Calculated properties

amorphous Al34Y34Si32 oxynitride with 31% N; DFT-r2SCAN (remark: a learned potential made the glass); static relative permittivity ε<sub>r</sub>: 12.0
amorphous Sn50Ga36Zn14 oxide; r2SCAN+rVV10 (remark: a learned potential made the glass); volumetric mass density: 6.093 g/cm³; Young modulus: 123 GPa; ⟨CN_cation⟩: 5.26; bond length averaged over all bonds: 2.007 Å; formation energy: -1.81 eV per atom
non-crystalline 68.4SnO<sub>2</sub>-26.3ZnO-5.3Ga<sub>2</sub>O<sub>3</sub> (mol%); r2SCAN+rVV10 (remark: a learned potential made the glass); volumetric mass density: 6.322 g/cm³; Young modulus: 126 GPa; ⟨CN_cation⟩: 5.41; bond length averaged over all bonds: 2.043 Å; formation energy: -1.74 eV per atom
amorphous Al64Ti24La12 oxide; r2SCAN+rVV10 (remark: a learned potential made the glass); volumetric mass density: 3.863 g/cm³; Young modulus: 125 GPa; ⟨CN_cation⟩: 5.12; bond length averaged over all bonds: 1.968 Å; formation energy: -3.32 eV per atom
amorphous Si81Ca19 oxynitride with 17% N; DFT-r2SCAN (remark: a learned potential made the glass); static relative permittivity ε<sub>r</sub>: 6.71
non-crystalline As<sub>17</sub>Sb<sub>13</sub>Se<sub>44</sub>Te<sub>26</sub>; r2SCAN+rVV10 (remark: a learned potential made the glass); volumetric mass density: 5.108 g/cm³; Young modulus: 17.4 GPa; bond length averaged over all bonds: 2.605 Å; formation energy: -0.0266 eV per atom
non-crystalline 61.3Y<sub>2</sub>O<sub>3</sub>-38.7ZrO<sub>2</sub> (mol%); r2SCAN with HSE06's shift (remark: a learned potential made the glass); calculated E<sub>Tauc</sub>: 5.34 eV; index of refraction (n) for 633 nm light: 2.029
amorphous Si56Y26Al18 oxynitride with 19% N; DFT-HSE06 (remark: a learned potential made the glass); calculated bandgap energy with band tails included: 4.68 eV